Computed values

DFT-r2SCAN run on rhombohedral CoCu₆Al in R3̄m finished: lowest optical phonon at the zone centre (negative if imaginary) = 100.1 cm⁻¹
PET-MAD-S 1.6 (machine-learned potential) run on tetragonal Mg₅La₂Y in I4/mmm finished: lowest optical phonon at the zone centre (negative if imaginary) = 69.67 cm⁻¹
SevenNet-0 (machine-learned potential) run on orthorhombic W₃CrB₄ in Imm2 finished: lowest optical phonon at the zone centre (negative if imaginary) = 49.05 cm⁻¹
MACE-MPA-0 (machine-learned potential) run on tetragonal ordered Ta₀.₁₂₅Nb₀.₈₇₅ in I4/mmm finished: lowest optical phonon at the zone centre (negative if imaginary) = 97.21 cm⁻¹